crystal, space group, case, method, remark, result
In3GaSe4, Cm, -, SevenNet-0+D3(BJ) (machine-learned potential), without LO-TO splitting, highest zone-center phonon 251 cm-1
α-titanium tribromide, -, "Mn-for-Ti substitution, with 25% manganese", rev-vdW-DF2, -, lattice constant a 6.419 Å; lattice constant c 18.37 Å; mean distance from the doped site to its 6 nearest neighbours 2.624 Å; change in volume per atom 1.925 %
VCrH, Cm, "(010) surface, 4.3 Å film", LDA, -, work function 3.46 eV
(010) ordered In0.6Al0.4P0.6As0.4 surface, Cm, 8.2 Å thick, HSE06@PBE, -, computed band gap 1.96 eV